bare amorphous InGaZnO₄ substrate, C atom (bonded to 3 H and Si; C-Si 1.85 Å) of intact adsorbed SiMe3(NHSiMe3), coverage 0.86 per nm²
functional: r2SCAN ΔSCF on r2SCAN+rVV10 geometries
remark: not checked against measurements; one small patch, and a learned potential made the glass; a bond of the surface opens
core-level C 1s binding-energy shift (relative to C bonded to 3 H and Si in gaseous SiMe3(NHSiMe3)): -0.21 eV
initial-state part of the C 1s shift (relative to C bonded to 3 H and Si in gaseous SiMe3(NHSiMe3)): 1.09 eV
final-state (screening) part of the C 1s shift (relative to C bonded to 3 H and Si in gaseous SiMe3(NHSiMe3)): -1.30 eV

otherwise H-saturated Si(001)(2×1), reaction AsH3(g) → AsH2* + H* (dissociative adsorption; AsH2 goes to the Si atom and H to the Ge atom) at the two atoms of one dimer (bare Si and bare Ge), 2.36 nm² cell
functional: ωB97M-V//r2SCAN+rVV10
remark: not checked against measurements
ΔE_ads before reaction (negative if bound): -0.94 eV
reaction energy with the separated reactants as the zero of energy, to the product: -2.36 eV

Al(CH₃)Cl(a) → Al(CH₃)(a) + Cl(a) on the Rh(211) facet
functional: harmonic transition-state theory on rev-vdW-DF2
remark: this method missed its lab check on barriers
decadic logarithm of the forward rate coefficient in s⁻¹ at 200 °C: 11.1
decadic logarithm of the forward rate coefficient in s⁻¹ at 300 °C: 11.4
decadic logarithm of the forward rate coefficient in s⁻¹ at 400 °C: 11.5
log10 k_b (s⁻¹ per site, unit coverages) at 300 °C: 6.0

gas-phase reaction SiH2I2 + HF → SiHFI2 + H2
functional: transition-state theory on ωB97M-V//PBE0-D3(BJ)
remark: not checked against measurements; the barrier from the reactants' complex may be much higher
log10 of the pseudo-first-order rate coefficient (s⁻¹) at 200 °C under 100 Pa of the co-reactant: -11.0
log10 of the pseudo-first-order rate coefficient (s⁻¹) at 300 °C under 100 Pa of the co-reactant: -8.5
log10 of the pseudo-first-order rate coefficient (s⁻¹) at 400 °C under 100 Pa of the co-reactant: -6.7

ZnO, As substitutional on Zn, charge +1, atom: O with 1 As at 1.84 Å and 3 Zn at 2.07 to 2.13 Å, 1.8 Å from the defect
functional: r2SCAN
ground-state q_Bader(O): -1.23 e
Bader charge difference Δq of O (defective minus pristine crystal): 0.04 e

a-Si₃N₄ with 4.3 NH₂/nm² and 4.3 NH/nm², reaction [C5H7O2]* + Ru(PhEt)(Et-chd) → [C5H7O2]Ru(PhEt)* + Et-chd (Ru(PhEt)(Et-chd) = (1-ethyl-1,4-cyclohexadiene)(ethylbenzene)ruthenium) at a full inhibitor layer of acetylacetone (enol) (bound by Hacac + NH2* → C5H7O2* + NH3; 3.4 per nm²), less one molecule per cell,, 1.16 nm² cell, gas at 10 Pa
functional: transition-state theory on rev-vdW-DF2//r2SCAN+rVV10
remark: not checked against measurements; its edge-sharing tetrahedra may be unusually reactive; no saddle was found; one patch of a glass that a learned potential made; the products lie above the transition state; the slab has a lower form; with estimated vibrations
log10(r_net / s⁻¹) per site at 150 °C, competing reactions neglected: -21.5
log10(r_net / s⁻¹) per site at 250 °C, competing reactions neglected: -16.5
log10(r_net / s⁻¹) per site at 350 °C, competing reactions neglected: -13.1

dissociative electron capture by gaseous VO(NH₂)₂ to form the VO(NH₂)⁻ anion and neutral NH₂
functional: ωB97M-V//ωB97X-D3(BJ)
remark: not checked against measurements
0 K thermochemical limit for the reaction: 2.77 eV

scandium-doped ZrO₂, antipolar orthorhombic phase (Pbca), 6.25% of cation sites doped, 1.56% of oxygen sites vacant as compensation, clamped to the polar phase's (001) plane at 0% biaxial strain, in its own lowest orientation, one quasi-random Zr30Sc2O63 cell
functional: r2SCAN
remark: not checked against measurements
energy above the polar Pca2_1 film: -5.1 meV per formula unit

amorphous Ga₂O₃ (a-Ga₂O₃), Ga atom (bonded to 5 O; 2.12 Å from the defect) at an O vacancy (charge +2; the missing O was bonded to 3 Ga; nearest metals Ga at 2.0 Å, Ga at 2.1 Å, Ga at 2.7 Å, Ga at 3.0 Å and Ga at 3.0 Å)
functional: r2SCAN
remark: not checked against measurements; a learned potential made the glass; without the cell's charged background, about 0.2 eV higher per unit of positive charge; with the core hole its sign may differ
initial-state chemical shift of the Ga 1s binding energy from its mean in the defect-free film: 0.51 eV
initial-state contribution to the Ga 1s binding energy shift, referenced to the same atom with no defect present: 0.52 eV

the aqueous cleavage of the Si-Ge bond of SiH(GeH3)(SiH3)-GeH3 (a cluster model of SiGe) by HF2⁻, 3 further explicit waters, etchant at 1 mol/L, associative path
functional: r2SCAN-D4/SMD//B3LYP-D4
remark: this method missed its lab check; ωB97M-V's barriers for Ge and SiGe are far above those from measured etch rates
ΔG‡ at 25 °C (maximum rise in G from the reactants or any prior minimum): 93.7 kJ/mol
per-bond log10 TST rate (rate in s⁻¹) for 1 M etchant at T = 25 °C: -3.6

bare W(110) versus amorphous Si3N4 with 4.3 NH2 and 4.3 NH per nm², initial uptake of HfCl4 after the inhibitor HCOOH (100 Pa; a layer with a one-molecule gap in each cell wherever it stays), precursor at 10 Pa
functional: transition-state theory on r2SCAN+rVV10 (no better than guessing on published processes)
remark: this method missed its lab check on sticking probabilities; first steps on ideal surfaces, not a film's selectivity; one patch of a glass that a learned potential made; the limits are for a further step that takes 1 s or no time; the slab has a lower form; this approach missed its lab check on selectivity; uptake on Si3N4 is rough; uptake on W(110) is rough
lower bound on log10 of the ratio of uptake rates, W(110) to Si₃N₄, at 250 °C: -9.7
orders of magnitude by which uptake on W(110) is faster than on Si₃N₄ at 250 °C, upper limit: 4.8

a-InGaZnO (In:Ga:Zn = 4:2:3), O atom (bonded to 1 In, 1 Ga and 2 Zn at 1.90 to 2.19 Å), defect-free, quenched sample 1
functional: LAK on r2SCAN geometries
remark: such values missed their lab check; a learned potential made the glass
NQCC C_Q for ¹⁷O: 2.54 MHz

gaseous GeCl2(OMe)⁺, singlet, cation of: dichloro(methoxo)germanium
functional: ωB97X-D3(BJ)
min. Ge-Cl distance (centre to ligand): 2.036 Å
maximum Ge–Cl distance (central atom to ligand): 2.047 Å
Ge–O separation: 1.683 Å
chlorine–germanium–chlorine angle: 121 °
minimum bond angle θ(Cl–Ge–O): 117 °
widest Cl–Ge–O angle: 122 °

model SiOCH: methylated a-SiO₂, 2.8 Si-CH₃ nm⁻², 1.4 OH nm⁻², tetrakis(dimethylamido)hafnium adsorbed, 1.45 nm² cell
functional: transition-state theory on ωB97M-V//r2SCAN+rVV10
remark: not checked against measurements; one patch of a glass that a learned potential made; the slab may have a lower form
E_a(molecular desorption, 250 °C) in the Arrhenius rate law: 1.21 eV
decadic logarithm of the molecular desorption rate constant in s⁻¹ at 150 °C: 7.8
decadic logarithm of the molecular desorption rate constant in s⁻¹ at 250 °C: 10.6
decadic logarithm of the molecular desorption rate constant in s⁻¹ at 350 °C: 12.5

GaAs, gallium–arsenic divacancy, charge +1, spin 1/2, about Cs symmetry, nucleus: Ga with 4 As at 2.44 to 2.50 Å, 5.91 Å from the atom with the most spin, mean of 2 alike
functional: HSE06
remark: sensitive to the k-mesh; the isotropic part lacks core polarization
A_iso(⁶⁹Ga): 46.5 MHz
dipolar hyperfine coupling T(⁶⁹Ga) (A∥ = A_iso + 2T): 6.93 MHz

(2×2)-O/Ru(0001) (0.25 ML, hcp hollow), surface Ru atom (bonded to O and 9 Ru, and to Cl of the adsorbate; 1.1 Å below the adsorbate-free surface's top heavy atom; one of 4 alike) beside reacted PCl3 (split into ClP (on O and Ru) and 2 × Cl (on Ru)), coverage 0.99 per nm²
functional: PBEsol ΔSCF on r2SCAN+rVV10 geometries
remark: its lab check passed, but had no case like this; other products may be lower
binding energy of the Ru 3d5/2 photoemission line (zero at the Fermi level, calibrated using one measured line): 280.12 eV
Ru 3d5/2 BE shift from the substrate signal: 0.13 eV